Task: estimate the DFT (r2SCAN) result for Sc8C2O (#12).
Answer: computed bandgap energy 0.00 eV

Task: estimate the DFT-PBEsol result for the (100) surface of Ti5Zn2Al (I4/mmm) (5.9 Å film).
Answer: computed bandgap energy 0.00 eV

Q: What does DFT (r2SCAN) give for AuAg2In2 (#42)?
A: The computed bandgap energy is 0.00 eV.

Q: What does HSE12s give for the (11-20) surface of Ru2Co2NiAl5 (R-3m) (6.1 Å film)?
A: The computed bandgap energy is 0.00 eV.

Q: What does rev-vdW-DF2 give for a (100)-oriented film of Ta2WMo6 (about 12 Å thick (on the ordered crystal's own axes))?
A: The computed bandgap energy is 0.00 eV.

Q: What does HSE12s give for a (11-20)-oriented film of Sc4Pt2CuZn (about 9 Å thick ({110} on the underlying cubic axes))?
A: The computed bandgap energy is 0.00 eV.

Task: estimate the DFT (LDA) result for Ba4Zn3F14 (#189).
Answer: computed bandgap energy 5.09 eV

Q: What does DFT-PBEsol give for an In2Se(001) slab (#63) (6.0 Å film)?
A: The computed bandgap energy is 0.00 eV.

Q: What does hybrid DFT (HSE06) give for an In2AlAs3(110) slab (#20) (16.9 Å film)?
A: The computed bandgap energy is 1.42 eV.

Q: What does r2SCAN+SOC give for TiNbGe (#189)?
A: The computed bandgap energy is 0.00 eV.

Task: estimate the r2SCAN+SOC result for Ta2VRu5 (#55).
Answer: computed bandgap energy 0.00 eV

Q: What does DFT (r2SCAN) give for a Sc3AuAl2(110) slab (#123) (7.2 Å film)?
A: The computed bandgap energy is 0.00 eV.

Q: What does DFT (r2SCAN) give for Pt7Cu2 (#162)?
A: The computed bandgap energy is 0.00 eV.

Task: estimate the r2SCAN+D4 result for a SrCaZnAs2(110) slab (#36) (8.2 Å film).
Answer: computed bandgap energy 1.44 eV

Task: estimate the r2SCAN+SOC result for La5NS4 (#139).
Answer: computed bandgap energy 0.00 eV

Q: What does DFT-PBEsol give for In5GaPAs5 (#8)?
A: The computed bandgap energy is 0.00 eV.